DFT results

1. HCO adsorbed on Ru(10-15) precovered with 1.8 acac per nm², 1.69 nm² cell, acac: acetylacetonate: rev-vdW-DF2 net Bader charge of the adsorbate -0.46 e, adsorption-induced work function change 0.35 eV, highest harmonic wavenumber of the adsorbate 2791 cm-1
2. otherwise H-covered (0001) surface of 4H-SiC, reaction H(g) + SiH2Cl* → SiH2* + HCl(g) (abstraction by a radical) at a surface Si atom, H adsorbed on a neighbouring Si atom, 0.98 nm² slab cell: RPBE//r2SCAN+rVV10 (remark: r2SCAN+rVV10 missed its lab check on barriers) activation barrier from the adsorbed state 0.28 eV, TS energy vs. separated reactants 0.31 eV, reverse activation barrier measured from the adsorbed final state 0.73 eV, overall barrier height, largest energy difference between any state and a later, higher one, counting desorption 0.31 eV
3. bilayer of H-WSeTe (Se-W-Te from the bottom) on H-WSeTe (Te-W-Se from the bottom) in AbA BcB stacking, sites labeled bottom to top, uppercase for anions and lowercase for cations: HSE06 on r2SCAN+rVV10 geometries (remark: not checked against measurements) calculated band gap Eg 1.31 eV
4. pristine Mo(110), Zn atom (bonded to 2 C, and to 4 Mo of the surface) of intact adsorbed ZnMe2, 0.89 nm⁻² coverage: r2SCAN+rVV10 (remark: at best metastable, as a reacted form is lower) distance from Zn to its nearest bonded C neighbour 1.98 Å, largest bond length d(Zn–C) 1.99 Å, distance from Zn to the nearest surface Mo atom 2.59 Å, longest Zn–Mo bond length to the surface 3.09 Å, height along the surface normal, measured from the adsorbate-free slab's topmost heavy atom 2.1 Å
5. tetragonal (P4mm) BaTiO3(001) sandwiched between short-circuited Pt(001) electrodes, film: 17 cation layers, termination: BaO, biaxial strain: -3%, electrodes: Pt (fcc) strained to the film, model: abrupt single-domain: r2SCAN+rVV10 (remark: not checked against measurements) out-of-plane polarisation at the film centre normalised to the bulk value 104 %
6. alpha-quartz GeO2 (P3121), F on O's site next to Hf on Ge's site, charge 0, spin 1/2, about C1 symmetry, nucleus: O with 2 Ge at 1.74 to 1.75 Å, 1.75 Å from the atom with the most spin: PBEsol on HSE06 geometries (remark: this charge is never the stable one) a_iso(¹⁷O) -33.1 MHz, ¹⁷O dipolar hyperfine coupling T (A∥ = a_iso + 2T) -14.2 MHz, ¹⁷O CQ -7.28 MHz, Voronoi atomic spin population ρ 0.085 electrons
7. initially bare Si(100), with buckled dimers (p(2×2)), after adsorbing 13.5 S per nm², 1.18 nm² cell: HSE06//r2SCAN+rVV10 (remark: a rebuilt layer, which a real surface needn't reach; r2SCAN+rVV10 missed its lab check on level shifts) HOMO level of the slab's upper half relative to vacuum -6.05 eV, conduction band minimum of the slab's upper half relative to vacuum -4.29 eV
8. alpha-Al2O3 (R-3c), Pt substitutional on Al (PtAl), minimum-energy configuration at every charge state: DD-r2SCAN (remark: not checked against measurements) trap level Et − Ev (−/0) 5.70 eV, pressure derivative of the (0/-1) level position above the valence-band maximum 22 meV/GPa, ∂(E_CBM − ε(0/-1))/∂P 28 meV/GPa
9. β-Si3N4(0001) with 6.0 Cl and 6.0 NH per nm², etch step Cl2(g) → Cl (near the surface, with no covalent bond to it) + Cl (on the site's own Si), with the surface's Si-Cl parted, which frees Cl, where Cl isn't free, but shares its unpaired electron with Cl, 2.6 Å away (the first reaction of Cl2 near the Si-N back bond (to *N) of (*N)2(*NH)SiCl), 1.50 nm² cell: transition-state theory on RPBE//r2SCAN+rVV10 (remark: r2SCAN+rVV10 missed its lab check on barriers; a spin crossing wasn't calculated; another bond may react more easily; its electronic state is in doubt) log10 r (r in s⁻¹ per free site) from the gas phase at 1 Torr, 25 °C -62.2, log10 r (r in s⁻¹ per free site) from the gas phase at 1 Torr, 250 °C -34.3, log10 r (r in s⁻¹ per free site) from the gas phase at 1 Torr, 600 °C -19.3
10. fully NH-covered TiN(111), with NH on the N sites that continue the bulk lattice, Cl atom (bonded to Ti of the surface; accepting an H bond from N; one of 2 alike) of reacted Cl2 (split into 2 × Cl (on Ti)), 1.08 nm⁻² coverage: r2SCAN ΔSCF on r2SCAN+rVV10 geometries (remark: not checked against measurements; an idealized termination; other products may be lower) Cl 2p3/2 XPS BE shift (ref. Cl bonded to Cl in Cl2 gas, adsorbate-free surface WF added) -7.44 eV, chlorine 2p3/2 binding energy shift excluding final-state relaxation (measured from Cl bonded to one neighbouring Cl in Cl2 vapour, aligned to the vacuum level by adding the adsorbate-free work function) -4.73 eV, screening contribution to the Cl 2p3/2 binding energy shift vs. Cl bonded to Cl in gaseous Cl2 (adsorbate-free surface work function added) -2.71 eV
11. ZrO2 in the tetragonal P42/nmc structure with V replacing 6.25% of the cations and N replacing 3.12% of the anions, zero stress, one Zr30V2O62N2 special quasirandom structure (SQS): HSE06 (remark: not checked against measurements) average high-frequency dielectric constant ε∞ 4.88
12. interstitial oxygen near the interfaces of a Hf0.5Zr0.5O2/SiO2 bilayer dielectric on Si(001), 2.8 Å into the amorphous Hf0.5Zr0.5O2 from interface 2, the first interface of SiO2 with Hf0.5Zr0.5O2, bonded to 2 Hf + 1 Zr at charge -2: TASK (remark: one site in one model; shallow levels aren't counted; the defect moves or rebonds away from this site) q for all EF within the Si band gap -2 e
13. a-Ga-Zn-O (cation ratio Ga:Zn = 1:1), Ga atom (bonded to 4 O; 3.50 Å from the defect) at an O vacancy holding one H (charge -1; as H on metal; the missing O was bonded to 2 Ga and 1 Zn; nearest metals Ga at 1.7 Å, Ga at 2.0 Å, Zn at 2.2 Å, Ga at 3.6 Å and Ga at 3.6 Å): r2SCAN (remark: not checked against measurements; a learned potential made the glass; metals trap two of the electrons; without the cell's charged background, about 0.2 eV higher per unit of positive charge; with the core hole its sign may differ) initial-state ΔBE(Ga 1s) vs. the Ga mean in the defect-free film -0.30 eV, initial-state Ga 1s core-level binding energy shift relative to the same atom in the defect-free structure -0.11 eV
14. amorphous In-Zn oxide (In:Zn = 1:5), O atom (neighbours Zn at 1.94 Å (which has 4 O), Zn at 1.95 Å (4 O), Zn at 2.02 Å (4 O), In at 2.23 Å (6 O); 3.99 Å from the defect) at an O vacancy (charge 0; the missing O was bonded to 2 In and 2 Zn; nearest metals In at 1.2 Å, Zn at 2.0 Å, In at 2.5 Å, Zn at 2.7 Å and Zn at 3.6 Å), 1 eV broadening, energy scale calibrated to ZnO's measured peak: LAK with a full core hole on r2SCAN geometries (remark: not checked against measurements; a learned potential made the glass) maximum cross-section σ_max of the 1st of 3 O K-edge absorption peaks 0.95 Mb, O K-edge XAS intensity at the top of peak 2 of 3 (as a cross section) 0.98 Mb, O K-edge XANES peak cross-section (peak 3 of 3) 0.38 Mb
15. monoclinic HfO2, Al substitutional on Hf next to a vacant O site (AlHf–VO), on O bonded to 4 Hf at 2.20 Å on average, magnetization 1 μB per cell at charge 0 and 0 μB per cell at charge -1, not the lowest-energy form at charge 0: DD-r2SCAN + one-dimensional multiphonon theory with HSE06 coupling (remark: such values missed their lab check badly, and real capture can be far faster) electron capture cross section by direct multiphonon emission at 300 K for the defect in charge state 0 8.8e-18 cm²
16. low quartz (SiO2), S substitutional on O next to a vacant O site (SO–VO), charge -1, spin 1/2, about C1 symmetry, nucleus: Si with 2 O at 1.66 to 1.69 Å, 1 S at 2.15 Å and 1 Si at 2.37 Å, with the most spin: PBEsol on HSE06 geometries (remark: a lower, rearranged state exists; the isotropic part lacks core polarization) ²⁹Si isotropic hf coupling (Axx + Ayy + Azz)/3 -566 MHz, ²⁹Si anisotropic hyperfine parameter b (with A∥ = a + 2b) -22.1 MHz